First-principles data

HSE06+BSE run on monoclinic benzene (C6H6) [P21/c], at 2 GPa finished: binding energy of the lowest Q = 0 exciton = 1.698 eV, refractive index at 589 nm including excitonic effects = 1.944
MACE-MPA-0 (machine-learned potential) run on Pd3InSn2Sb6 [R-3] finished: lowest zone-center optical phonon frequency (negative if imaginary) = 38.84 cm⁻¹
PBEsol run on orthorhombic Pt1 Ti1 [Pnma] finished: ΔEf = -0.93 eV atom⁻¹
SevenNet-l3i5 (machine-learned potential) run on orthorhombic Ag3 Cu1 La1 Si2 [Amm2] finished: atomic volume = 18.6 Å³/atom
PBEsol run on orthorhombic B3 Zr2 [Cmcm] finished: ΔEf = -0.94 eV atom⁻¹
SevenNet-l3i5+D3(BJ) (machine-learned potential) run on tetragonal Al1 K1 Te2 [I4/mcm] finished: ΔEf = -0.80 eV atom⁻¹
HSE06 run on orthorhombic Al1 Cu3 Pt1 [Imm2] finished: atomic volume = 13.0 Å³/atom
SevenNet-l3i5 (machine-learned potential) run on Ti2Cu3 [I4/mmm], +1% biaxial strain in the (001) plane, other dimensions held finished: strain energy = 2.311 meV atom⁻¹, ⟨σ∥⟩ (tension positive) = 2.589 GPa
r2SCAN run on NaNi2Ga [P63/mmc] finished: theoretical bandgap = 0.00 eV
vdW-DF2 run on wolframite NiWO₄, biaxial ε∥ = +2%, (010) plane finished: onset energy of strong light absorption (abs. coeff. 10/μm) = 2.415 eV, spectral reflectance at 589 nm = 26.05 %, RI at 589 nm = 3.066, imaginary part of the refractive index at 589 nm = 0.232, RI at 193 nm = 1.724, imaginary part of the refractive index at 193 nm = 1.054
RPA@r2SCAN run on rhombohedral C13 P2 [R-3m] finished: ΔEf = 0.78 eV atom⁻¹
HSE06 run on SrCaBeP2 [Cmc21] finished: theoretical smallest direct gap = 1.765 eV
r2SCAN run on rhombohedral Pb1 Sn4 Te5 [R-3m] finished: lattice constant a = 4.530 Å, lattice parameter c = 55.51 Å, mass per unit volume = 6.667 g cm⁻³, average nearest-neighbor distance = 3.195 Å
MACE-MPA-0 (machine-learned potential) run on orthorhombic Al1 As2 Ga2 N1 [Imm2] (remark: doubtful: it relaxed to a cell whose proportions differ from the given one's by over 8%) finished: ΔEf = -0.34 eV atom⁻¹
r2SCANh run on InGa6P4Sb3 [Cm], +1% uniaxial strain along [010] finished: onset energy of strong light absorption (abs. coeff. 10/μm) = 2.324 eV, spectral reflectance at 589 nm = 34.88 %, RI at 589 nm = 3.857, imaginary part of the refractive index at 589 nm = 0.314, RI at 193 nm = 1.400, imaginary part of the refractive index at 193 nm = 2.854
mTASK run on trigonal Cr1 Cs2 H6 Li1 [P-3m1] finished: conduction-band effective mass = 1.59 m0
TM run on tetragonal Ir5 Ni3 [I-4m2], ε_biax = -2.4% in the (001) plane, all other strains zero finished: average DOS within approximately ±0.2 eV of the Fermi level = 1.461 states/eV per atom
SG4 run on monoclinic S3 Si1 Tl2 [C2/m] (remark: doubtful) finished: conduction-band effective mass = 0.46 m0
LDA run on FePd6Sb [P4/mmm] finished: atomic volume = 14.6 Å³/atom
r2SCAN run on triclinic Hf1 Li4 Na4 O8 Sn1 [P-1] finished: lattice constant a = 5.693 Å, unit-cell parameter b = 6.335 Å, lattice parameter c = 6.370 Å, mass per unit volume = 4.267 g cm⁻³, average nearest-neighbor distance = 2.036 Å
LDA run on orthorhombic Au2 Hf1 Rh6 [Immm] finished: average DOS within approximately ±0.2 eV of the Fermi level = 1.281 states/eV per atom
optB86b-vdW run on orthorhombic Se2 Ta1 [Fmm2], biaxial ε∥ = -2%, (010) plane finished: theoretical bandgap = 0.00 eV; vs experiment: unstrained Se2 Ta1 (2H, P63/mmc): band gap 0 eV (a metal, no gap)
HSE06 run on trigonal C4 Ta1 Ti2 V3 [P-3m1], P = 4 GPa finished: net magnetic moment μ = 0.25 μB/atom
HSE06 run on B2 NiGa [Pm-3m] (remark: doubtful: it includes the strain energy of another functional's geometry) finished: ΔEf = -0.46 eV atom⁻¹; vs experiment: formation enthalpy -91 kJ/mol (B2)